Simulation summary

Sr_{Ca} in CaPd5 (No. 191) (substituted fraction x = 1/6) was studied in GGA-PBE (remark: doubtful: it includes the strain energy of another functional's geometry), where its ΔE_sub equals 0.05 eV.

Ge substituting for Si in Li2CaSiO4 (I-42m) (1 in 4) was studied in WC, where its calculated width of the largest electronic gap close to E_F equals 4.758 eV and its calculated energy gap between occupied and unoccupied states equals 4.758 eV.

ordered In0.75Ga0.25Se0.75S0.25 (No. 6) was studied in PBE+D3(BJ), where its V/N equals 27.3 Å³/atom.

Within GGA-PBEsol, a (111) film of Pt3Zn (thickness ≈ 9 Å) is found to have an electronic density of states near the Fermi level (within about 0.2 eV) of 0.959 states/eV per atom.

Within PET-MAD-S 1.6 (machine-learned potential), ordered ZrSi0.5Ge0.5(100) surface (No. 31) (5.7 Å slab) is found to have a γ_surf of 1.77 J/m2.

Within PET-OMat-S (machine-learned potential), Ta2W2CN3(11-20) surface (No. 156) (7.3 Å slab) is found to have a γ_surf of 2.52 J/m2.

Within PBE+D3(BJ), 1T-tantalum diselenide (No. 164) is found to have an electronic density of states near the Fermi level (within about 0.2 eV) of 0.482 states/eV per atom and an average electron speed at the Fermi level of 5.728 10⁵ m/s.

A neutral Cu vacancy in MgCu4Sn (F-43m) (24-atom cell) was studied in LAK, where its electronic density of states near the Fermi level (within about 0.4 eV) equals 0.274 states/eV per atom.

Within GGA-PBE, Ga3PN2 (No. 36) is found to have a heat of formation of -0.32 eV per atom.

Within GGA-PBE, BaCuCoAs2 (I-4m2) is found to have a magnetic moment per atom of 0.18 Bohr magnetons per atom.

Within GGA-PBEsol, Mg5ZnO6 (C2/m) is found to have a minimum atomic pair distance r_min of 2.088 angstrom.

Within DFT-LDA, Bi4SeS3I4 (No. 6) is found to have a bulk modulus of 27 GPa.

Within PET-OMAD-S (machine-learned potential), neutral Ru_{B} (6-fold site) in Ru2B3 (No. 194) (boron-rich, 40 atoms/cell) is found to have a defect formation energy of 7.27 eV.

Within PBE+D3(BJ), a sheet of InGaS2 (R3m) (1 layer) is found to have a heat of formation of -0.59 eV per atom.

Within DFT-LDA, a sheet of ordered In0.5Ga0.5Se0.5Te0.5 (No. 160) (number of layers: 2) (remark: doubtful) is found to have an electron affinity χ of 4.99 eV.

Within non-SCC DFTB (tight binding), the (110) surface of CSi2 (Imma) (6.4 Å film) is found to have a γ_surf of 0.81 J/m2.

Neutral Cu_{i} in ordered GaTe0.5Se0.5 (No. 186) (72-atom host supercell, chemical potentials taken from the elemental phases) was studied in PBE+D3 (remark: doubtful: it includes the strain energy of another functional's geometry), where its defect formation energy equals 1.71 eV.

Ta5NbFe7 (R3m) was studied in GGA-PBEsol, where its V/N equals 13.5 Å³/atom.

Within GGA-PBE, YSc4N5(001) surface (No. 87) (6.9 Å slab) is found to have an electron affinity χ of 3.14 eV.

Within r²SCAN, neutral Vac_{N} (next to 2 Sc and 4 Y) in Y2Sc3N5 (No. 12) (30-atom supercell) is found to have a mean radial shift ⟨Δr⟩ of the defect's first neighbours (negative if inward) of 0.068 angstrom and a largest displacement of a host atom of 0.112 angstrom.

Within GGA-PBEsol, cubic titanium hydride(110) surface (7.7 Å slab) is found to have a geometric slab thickness excluding atomic radii of 6.334 angstrom and a minimum atomic pair distance r_min of 1.782 angstrom.

Within GGA-PBE, a sheet of Bi2AsSb3Se4Te5 (remark: doubtful) is found to have an electron affinity χ of 4.35 eV.

YScInN3(110) surface (No. 107) (7.0 Å slab) was studied in GGA-PBEsol, where its ionization energy equals 3.75 eV.

A sheet of ordered AlSe0.5S0.5 (No. 160) (number of layers: 2) was studied in DFT-LDA, where its calculated minimum direct band gap equals 2.419 eV.